Computed values

According to DFT (r2SCAN), V(In)⁰ in Rh₂InP [Pmmn] (32-atom supercell) has a density of states within about 0.4 eV of the Fermi level of 0.344 states/eV per atom.

At the hybrid DFT (HSE06) level, vanadium on the Nb site in Ti₂NbCo₃ [C2/c] (site fraction 1/4) shows a density of states within about 0.4 eV of the Fermi level of 0.329 states/eV per atom.

At the DFT-PBEsol level, FeCo4Si3 [Cmmm] shows a density of states within about 0.4 eV of the Fermi level of 0.781 states/eV per atom, a spin polarisation near the Fermi level of -24.12 %, a largest spin moment on one atom of 1.367 μB, an orbital moment of the most magnetic element of 0.046 μB, a shear modulus (Hill average) of 125.5 GPa and a Young's modulus (Hill average) of 321.2 GPa.

At the GAM level, Ca2Ir2GaSi [P4mm] shows a density of states within about 0.4 eV of the Fermi level of 0.458 states/eV per atom.

At the hybrid DFT (HSE06) level, Zr₃V₂C₅ [R3̄m] shows a density of states within about 0.4 eV of the Fermi level of 0.244 states/eV per atom.

At the DFT (r2SCAN) level, Au(Rh) in NbRhAs₂ [Pnma] (site fraction 1/8) shows a density of states within about 0.4 eV of the Fermi level of 0.376 states/eV per atom.

According to hybrid DFT (HSE06), Ti₂WAl [P4/mmm] has a density of states within about 0.4 eV of the Fermi level of 0.429 states/eV per atom.

At the DFT-PBEsol level, Nb(Hf) in Hf₂Si [I4/mcm] (doped with 6.25% niobium) shows a density of states within about 0.4 eV of the Fermi level of 0.447 states/eV per atom.

At the rVV10 level, La₂Te₅ [P2₁/m] (remark: doubtful: it relaxed to a cell whose proportions differ from the given one's by over 8%) shows a density of states within about 0.4 eV of the Fermi level of 0.257 states/eV per atom.

At the DFT (r2SCAN) level, La₂PdCu₃Al₄ [P4̄m2] shows a density of states within about 0.4 eV of the Fermi level of 0.615 states/eV per atom.

At the DFT (r2SCAN) level, Zr2Te3Se [Cm] shows a density of states within about 0.4 eV of the Fermi level of 0.263 states/eV per atom, a shear modulus (Hill average) of 29.48 GPa, a Young's modulus (Hill average) of 74.24 GPa, a highest zone-centre vibration of the computed cell of 215.1 cm⁻¹, an energy of mixing from ZrTe2 and ZrSe2 in the C2/m structure of -8.439 meV/atom and a Poisson's ratio (Hill average) of 0.259.

According to hybrid DFT (HSE06), Hf substituting for Sn in L12 Ni3Sn [Pm-3m] (1 in 8) has a density of states within about 0.4 eV of the Fermi level of 0.404 states/eV per atom.